Calculated properties

r2SCAN+rVV10 run on single zinc adatom at the B-type step edge, with its triangular microfacet, on titanium (0001) (remark: this method missed its lab check on barriers; the program warned about an electronic state) finished: descent saddle-point energy for the hop mechanism, relative to the upper-edge adsorption site = 0.672 eV, step-descent barrier by exchange, from the upper step edge = 0.269 eV
harmonic transition-state theory on optB88-vdW//rev-vdW-DF2 run on surface reaction H₂O_ads → OH_ads + H_ads on Mo(110) with 6.2 × 10¹⁴ cm⁻² of preadsorbed I, 1.12 nm² of surface per periodic cell (remark: the same calculation in rev-vdW-DF2 missed its lab check on clean surfaces' barriers) finished: decadic logarithm of the forward rate coefficient in s⁻¹ at 200 °C = 7.2, decadic logarithm of the forward rate coefficient in s⁻¹ at 300 °C = 8.1, decadic logarithm of the forward rate coefficient in s⁻¹ at 400 °C = 8.8, 300 °C reverse rate constant per site at unit coverages, log10(k/s⁻¹) = -1.6